{"formula": "hydrogen-terminated Si(001) 2×1 surface", "case": "band of the Ge-B stretch of BH2 bonded to two Ge (mixed with the skeletal bend at GeH bonded to B, Ge and two Si; the higher in wavenumber of 2 such; one mode per cell) at the reacting site after the step BH3(g) + H* → BH2* + H2(g) (at a surface Ge atom next to Ge), in-plane cell area of 2.4 nm²", "xc": "PBEsol", "remark": "not checked against measurements; the product may have lower forms; rough, from few k-points", "IR band intensity per simulation cell (sum over both field directions parallel to the surface) [km/mol]": 25}
{"formula": "amorphous SiO2 with 4.1 OH per nm²", "case": "band of the Si-O stretch of OH bonded to Si (mixed with the motion of the slab's own bonds; one mode per cell) at the reacting site after the step O-H* + SiMe3Cl → O-SiMe2Cl* + CH4, 1.5 nm² cell", "xc": "PBEsol", "remark": "not checked against measurements; one small patch, and a learned potential made the glass; the product may have lower forms; less sure, as it couples to atoms that were held; rough, from few k-points", "IR band intensity per simulation cell (sum over both field directions parallel to the surface) [km/mol]": 310}